{"compound": "Fe13Ge3", "space_group": "Pm-3m", "system": "+1.5% uniaxial strain along [110]", "method": "HSE06", "net magnetization [Bohr magnetons per atom]": 2.28}
{"compound": "TiPt2S2Se4", "space_group": "P-3m1", "system": "-2% (0001) biaxial strain", "method": "rev-vdW-DF2", "electronic density of states near the Fermi level (within about 0.2 eV) [states/eV per atom]": 0.303, "strain-induced change in total energy [meV atom⁻¹]": 7.775, "average in-plane stress (σxx + σyy)/2 (tensile > 0) [GPa]": -2.929}
{"compound": "SrHgF4", "space_group": "Cmcm", "method": "GGA-PBEsol", "volume [A^3/atom]": 18.1}
{"compound": "Sr4Pb3O10", "space_group": "I4/mmm", "system": "using the Sr4Sn3O10 cell parameters", "method": "HSE06", "⟨dNN⟩ [Å]": 2.171, "average distance from the Pb site to its 6 nearest neighbors [Å]": 2.049}
{"compound": "Na2TlPSe4", "space_group": "I-42m", "system": "on the lattice of Na2TlPS4", "method": "DSH", "calculated Eg (direct) [eV]": 3.066}
{"compound": "BaHfN2O8", "space_group": "P-3", "method": "MACE-MPA-0 (machine-learned potential)", "elastic constant C44 [GPa]": 29.13, "νH": 0.222, "speed of sound (longitudinal, polycrystalline) [km s⁻¹]": 4.441, "isotropic aggregate VS [km s⁻¹]": 2.655, "Debye temperature from elastic constants [K]": 372.6}
{"compound": "ordered CrTeBr0.5I0.5", "space_group": "Pmm2", "system": "ferromagnetic configuration", "method": "MS0", "electronic density of states near the Fermi level (within about 0.4 eV) [states/eV per atom]": 0.114, "near-EF spin polarization [%]": 76.29, "largest local magnetic moment (spin contribution) [μB]": 3.078}
{"compound": "ZrScGa4", "space_group": "P6/mmm", "method": "r2SCAN+SOC", "E_f [eV per atom]": -0.58}
{"compound": "Rh5PtNi4", "space_group": "P3m1", "method": "PBEsol+DMFT", "highest long-lived on-site d-electron moment in the paramagnetic (PM) phase [μB]": 0.330, "max. instantaneous d moment [μB]": 1.317, "mass enhancement factor": 1.653}
{"compound": "Ni3Sb", "space_group": "P63/mmc", "system": "at 10 GPa", "method": "r²SCAN", "dilatation ΔV/V [%]": -4.673}
{"compound": "FeIr4Cd3", "space_group": "P4/mmm", "method": "r2SCAN-L", "net magnetization [Bohr magnetons per atom]": 0.54}
{"compound": "Sc3Cu4", "space_group": "I4/mmm", "system": "+0.8% (001) biaxial strain", "method": "HISS", "electronic density of states near the Fermi level (within about 0.2 eV) [states/eV per atom]": 0.345, "near-EF spin polarization [%]": 15.13, "largest local magnetic moment (spin contribution) [μB]": 0.298}
{"compound": "Ti4NiAl5", "space_group": "P4/mmm", "method": "optB88-vdW", "remark": "doubtful: it includes the strain energy of another functional's geometry", "E_f [eV per atom]": -0.48}
{"compound": "Cs3Hg3P2", "space_group": "R-3m", "method": "GGA-PBEsol", "electronic density of states near the Fermi level (within about 0.2 eV) [states/eV per atom]": 0.754}
{"compound": "Ti4Al3", "space_group": "P6/mmm", "method": "SevenNet-0 (machine-learned potential)", "elastic constant C44 [GPa]": 35.54, "νH": 0.356, "speed of sound (longitudinal, polycrystalline) [km s⁻¹]": 6.385, "isotropic aggregate VS [km s⁻¹]": 3.021, "Debye temperature from elastic constants [K]": 396.3}
{"compound": "ordered Zr0.75Hf0.25Se0.5Te1.5", "space_group": "P2/m", "method": "HSE06", "calculated bandgap [eV]": 0.00}
{"compound": "Ca2Y3ScO8", "space_group": "Cm", "method": "GGA-PBEsol", "E_f [eV per atom]": -3.45}
{"compound": "ordered In0.6Ga0.4P0.8As0.2", "space_group": "I-4m2", "method": "HSEsol", "calculated Eg (direct) [eV]": 1.332}
{"compound": "SrRhIrGe2", "space_group": "I-4m2", "system": "+1% (110) biaxial strain", "method": "LAK", "volume [A^3/atom]": 20.1}
{"compound": "YRu12B6", "space_group": "R-3m", "method": "OFR2", "remark": "doubtful: it includes the strain energy of another functional's geometry", "E_f [eV per atom]": -0.23}
{"compound": "Mn13Fe3", "space_group": "Amm2", "system": "+1.2% (100) biaxial strain", "method": "GGA-PBEsol", "remark": "doubtful", "volume [A^3/atom]": 10.7}
{"compound": "Mn3Fe6Ni4Pt2", "space_group": "P-1", "method": "PET-OMat-S (machine-learned potential)", "incompressibility [GPa]": 104}
{"compound": "SnMgSe2", "space_group": "Pmmn", "method": "HSE06", "remark": "doubtful", "energy at which optical absorption first reaches 10 per micrometre [eV]": 1.662, "extinction coefficient at 589 nm": 0.695}
{"compound": "BaSbH", "space_group": "P1", "system": "+1.5% (010) biaxial strain", "method": "GGA-PBEsol", "volume [A^3/atom]": 28.2}